DFT results

alpha-germanium(IV) nitride, +2% uniaxial strain along [0001] by PBE (remark: doubtful) => hole mass (harmonic mean over directions) 1.496 m_e, energy relative to the unstrained cell 3.997 meV/atom
Al3P2As (P3m1), on the lattice of Ga3P2As by rSCAN => hole mass (harmonic mean over directions) 0.331 m_e
AgCrSeTe (R3m, No. 160) by MS2 => hole mass (harmonic mean over directions) 0.252 m_e, largest spin moment on one atom 2.736 μB
Na2Zn3Te4 (sodium zinc telluride) (P-43m, No. 215) by LDA => hole mass (harmonic mean over directions) 0.237 m_e, shear modulus (Hill average) 7.97 GPa, Young's modulus (Hill average) 22.35 GPa, elastic constant C11 52.80 GPa, elastic constant C12 30.43 GPa
ZrTiO4 (Pmn21), -1.5% biaxial strain in the (001) plane by PBE => hole mass (harmonic mean over directions) 2.438 m_e, energy relative to the unstrained cell 4.999 meV/atom, mean in-plane stress, positive in tension -4.312 GPa
dicesium trisulfide (Cmc2_1, No. 36) by r2SCAN => hole mass (harmonic mean over directions) 3.828 m_e
Ge6SeTe5 (Cm), +2% biaxial strain in the (001) plane, other dimensions held by PBEsol => hole mass (harmonic mean over directions) 0.182 m_e
SnSi4C5 (P3m1), +0.75% biaxial strain in the (0001) plane by GFN1-xTB (tight binding) => hole mass (harmonic mean over directions) 1.163 m_e, energy relative to the unstrained cell 1.981 meV/atom, mean in-plane stress, positive in tension 3.587 GPa
pyrochlore lanthanum dititanate by PBE => hole mass (harmonic mean over directions) 0.653 m_e
zircon-type ZrSiO4, +1.5% biaxial strain in the (001) plane, other dimensions held by PBEsol => hole mass (harmonic mean over directions) 2.250 m_e, energy relative to the unstrained cell 6.292 meV/atom, mean in-plane stress, positive in tension 6.387 GPa
BaCu2O2 (I41/amd), -1.5% biaxial strain in the (100) plane by PBE => hole mass (harmonic mean over directions) 0.904 m_e, energy relative to the unstrained cell 3.905 meV/atom
tetragonal barium peroxide by PBE+D3 => hole mass (harmonic mean over directions) 3.067 m_e
TlSrLaWO6 (F-43m), on the lattice of KSrLaWO6 by PBE => hole mass (harmonic mean over directions) 0.975 m_e
MgCd4Zn3O8 (magnesium cadmium zinc oxide) (Pm, No. 6), -1.2% uniaxial strain along [001] by r2SCAN => hole mass (harmonic mean over directions) 0.470 m_e, energy relative to the unstrained cell 0.522 meV/atom, uniaxial stress, positive in tension -0.921 GPa
NbVO5 (niobium vanadium oxide) (Cm, No. 8) by PBE => hole mass (harmonic mean over directions) 2.191 m_e
PZT 50/50 (Pmm2, No. 25) by PBE+U (remark: doubtful) => hole mass (harmonic mean over directions) 0.581 m_e
B6N5P (R3) by PBEsol => hole mass (harmonic mean over directions) 1.214 m_e, shear modulus (Hill average) 295.8 GPa, Young's modulus (Hill average) 676.7 GPa, elastic constant C11 754.2 GPa, elastic constant C12 131.4 GPa
lithium gallium sulfide (P2_1, No. 4) by PBE (remark: doubtful) => hole mass (harmonic mean over directions) 0.929 m_e
AgSbTi2O6 (R3, No. 146), -2.25% biaxial strain in the (0001) plane by PBE => hole mass (harmonic mean over directions) 1.486 m_e, energy relative to the unstrained cell 9.757 meV/atom, mean in-plane stress, positive in tension -4.962 GPa
Rb3TaSe4 (rubidium tantalum selenide) (I-42m, No. 121) by PBE (remark: doubtful) => hole mass (harmonic mean over directions) 2.995 m_e
W2Mo2S5Te3 (Cm), -1.5% biaxial strain in the (010) plane by PBE+D3(BJ) => hole mass (harmonic mean over directions) 1.215 m_e, energy relative to the unstrained cell 4.062 meV/atom, mean in-plane stress, positive in tension -2.020 GPa
RbTlSnF6 (rubidium thallium tin fluoride) (P3m1, No. 156), on the lattice of CsTlSnF6 by PBE (remark: doubtful) => hole mass (harmonic mean over directions) 3.102 m_e
tantalum(V) oxide (Cmmm, No. 65), +1.2% biaxial strain in the (010) plane by PBEsol => hole mass (harmonic mean over directions) 2.232 m_e, energy relative to the unstrained cell 6.081 meV/atom, mean in-plane stress, positive in tension 6.054 GPa
La5ScO9 (Cm) by r2SCAN (remark: doubtful) => hole mass (harmonic mean over directions) 1.997 m_e